DFT results

## ScHfAu4 (space group C2/m)
PET-OMat-S (machine-learned potential) results
E_form: -0.74 eV/atom

## ilmenite CdO3Sn, substitutional Be impurity at the Cd site, 1 in 8
DFT-HSE06 results
theoretical widest gap in the density of states around E_F: 2.959 eV
theoretical energy separation between the highest filled and lowest empty states: 2.959 eV
experiment: undoped CdO3Sn (ilmenite, R-3): band gap 3.07 eV

## B2Nb5P (space group I4/mcm)
PET-OMat-S (machine-learned potential) results
shear modulus (VRH average): 148.6 GPa
Hill-averaged Young's modulus: 364.3 GPa
elastic modulus C11: 437.2 GPa
elastic modulus C12: 108.1 GPa
elastic modulus C13: 131.2 GPa
elastic modulus C33: 378.0 GPa

## Mo3Ti (space group Immm)
EAM (force field) results
cell volume per atom: 16.0 A^3/atom

## V2ZnN (space group R-3m), (11-20) surface, 8.6 Å film
DFT-r2SCAN results
work function: 3.79 eV

## SrAuAs (space group P63/mmc), neutral Cu interstitial, 24-atom cell
DFT-HSE06 results
theoretical energy separation between the highest filled and lowest empty states: 0.000 eV

## matlockite-type BaFI (space group P4/nmm), (100) surface, 13.8 Å film
AM05 results
conduction band minimum below the vacuum level: 0.74 eV

## BaGe2Mn2 (space group I4/mmm), (101) facet, 11.5 Å film
SevenNet-0 (machine-learned potential) results
surface energy: 0.69 J/m^2

## PtTa5W4 (space group P4/mmm)
r2SCAN+SOC results
near-Fermi-level density of states (DOS, window half-width ≈ 0.2 eV): 0.634 states/eV per atom

## CuGa4Mg4Pt23 (space group I4/mmm)
DFT-r2SCAN results
unit-cell parameter a: 7.847 Å
length of lattice vector c: 15.55 Å

## B2 MnNi
DFT-PBEsol results
near-Fermi-level density of states (DOS, window half-width ≈ 0.4 eV): 0.805 states/eV per atom
spin polarization around the Fermi energy: -41.80 %
largest on-site spin moment: 3.422 μ_B

## BaSr2Zn (space group P4mm), neutral Zn-site vacancy, 32-atom cell
HISS results
near-Fermi-level density of states (DOS, window half-width ≈ 0.4 eV): 0.913 states/eV per atom

## F6NbZn (space group P312), neutral interstitial O, 24-atom cell
TM results
near-Fermi-level density of states (DOS, window half-width ≈ 0.4 eV): 0.561 states/eV per atom

## CdHgSSe (space group P3m1), Al substituting for Hg (next to 1 S and 3 Se), 12.5% Al
r2SCAN+D3(BJ)-ATM results
theoretical widest gap in the density of states around E_F: 0.465 eV
theoretical energy separation between the highest filled and lowest empty states: 0.000 eV

## CoIr2Sc3 (space group P-3m1), substitutional Zr impurity at the Sc site (next to 1 Co and 7 Ir), 5.56% Zr
DFT-PBEsol results
near-Fermi-level density of states (DOS, window half-width ≈ 0.4 eV): 0.372 states/eV per atom
largest on-site spin moment: 0.660 μ_B

## Co9MoTa2 (space group P-3m1), (0001) facet, 6.2 Å film
DFT-PBEsol results
work function: 4.98 eV

## Ir3PtSi4Zr2 (space group C222), substitutional Hf impurity at the Zr site, 1 in 6
r2SCAN+D3(BJ)+SOC results
near-Fermi-level density of states (DOS, window half-width ≈ 0.4 eV): 0.365 states/eV per atom

## Ni4AuAl3 (space group P4/mmm), Pb substituting for Al (site 1 of 3), 1 in 12
DFT (LDA) results
near-Fermi-level density of states (DOS, window half-width ≈ 0.4 eV): 0.491 states/eV per atom

## Pb3SbZr5 (space group P6_3/mcm)
mBEEF results
near-Fermi-level density of states (DOS, window half-width ≈ 0.4 eV): 0.495 states/eV per atom

## MoNbS2Se2 (space group Cm)
rVV10 results
near-Fermi-level density of states (DOS, window half-width ≈ 0.2 eV): 0.617 states/eV per atom
shear modulus (VRH average): 31.25 GPa
Hill-averaged Young's modulus: 78.30 GPa
ν_VRH: 0.253

## BaIn3Zn (space group I4mm), (100) facet, 7.1 Å film
PBEsol+D3(BJ) results
work function: 3.59 eV

## NiP2 (space group Pnnm), Co substituting for Ni, 1 in 8
DFT-r2SCAN results
substitution energy: -0.34 eV

## BaIn5Rh2 (space group Immm)
DFT-HSE06 results
near-Fermi-level density of states (DOS, window half-width ≈ 0.2 eV): 0.430 states/eV per atom

## Mn2CoAl2B2 (space group Cmmm), (100) surface, 7.1 Å film
DFT-PBEsol results
near-Fermi-level density of states (DOS, window half-width ≈ 0.2 eV): 0.647 states/eV per atom
spin polarization around the Fermi energy: 0.49 %
largest on-site spin moment: 2.567 μ_B